PBEsol gives a neutral missing Mg atom in ordered Mg$_{0.5}$Zn$_{0.5}$F$_2$ (space group Cmmm) (in-plane biaxial strain of -2%, (001)-oriented ({001} in the tetragonal setting), supercell size 24 atoms) a calculated widest DOS gap near the Fermi level E$_F$ of 5.016 eV and a calculated E$_{LUMO}$ − E$_{HOMO}$ of 0.000 eV.
PBEsol predicts that Ca$_4$Cl$_5$F$_3$ (space group P$\bar{4}$3m) has an average high-frequency dielectric constant of 2.917, a n$_{avg}$ (long-wavelength limit, mean over directions) of 1.708 and a n$_e$ − n$_o$ of 0.000.
PBEsol predicts that a neutral missing Si atom in strontium disilicide (SrSi$_2$) (space group R$\bar{3}$m) (36-atom simulation cell, Si-rich chemical potentials) has a formation enthalpy of 2.6 eV.
PBEsol gives a neutral As-on-Se antisite defect (site 1 of 2) in a sheet of arsenic selenide (As$_2$Se$_3$) (supercell of 30 atoms) an ionization energy of 5.1 eV.